When As on Si's site in NiSi [Pnma] (MnP type structure, 96-site supercell) is calculated with DFT-r2SCAN (remark: not checked against measurements), the site preference energy favouring this site over As on the Ni site, under Si-rich conditions is 2.45 eV and the site preference energy vs. As_i, Si-rich limit is 3.16 eV.